Computed values

gallium zinc oxide (amorphous, 5 Ga per 1 Zn), Ga atom (neighbours O at 1.86, 1.92, 1.92, 2.04 and 2.13 Å; nearest metal Ga at 3.01 Å; 4.83 Å from the defect) at an O vacancy with two H 2.3 and 2.4 Å away (charge +1; as H2; the missing O was bonded to 3 Ga; the metals nearest to the vacant site are Ga at 1.7 Å, Ga at 2.6 Å, Ga at 2.8 Å, Ga at 2.9 Å and Ga at 3.4 Å) | DFT-r2SCAN (remark: not checked against measurements; a learned potential made the glass; this method's Ga and In couplings were 30 to 70% too small in two measured radicals; the isotropic part lacks core polarization; this form is never the stable one in HSE06) | isotropic hyperfine parameter for ⁶⁹Ga 70.2 MHz | principal hyperfine parameter Aii(⁶⁹Ga), smallest by absolute value 68.1 MHz | intermediate-magnitude principal component of the gallium-69 hyperfine interaction 68.4 MHz | ⁶⁹Ga hyperfine coupling Azz (largest-magnitude principal value) 74.1 MHz